First-principles data

ScGaIn2O6 (R3) by revPBE -> ΔE_mix vs. R3c ScInO₃ and R3c GaInO₃ 2.447 meV atom⁻¹